Calculated properties

ordered MnSi$_{0.5}$Ge$_{0.5}$ [P2$_1$, no. 4] by PET-OMat-S (machine-learned potential) → MnSi–MnGe mixing energy (P213 endmembers as reference) 40.39 meV atom⁻¹